Calculations on H in an interstitial position in zinc-blende BN (charge 0, spin 1/2, about C3v symmetry, nucleus: B with 4 N at 1.52 to 1.57 Å, 3.04 Å from the atom with the most spin, mean of 3 alike) with r2SCAN on HSE06 geometries yield a C_Q(¹¹B) of 0.25 MHz and a net unpaired spin inside the atomic Voronoi polyhedron of 0.001 electrons.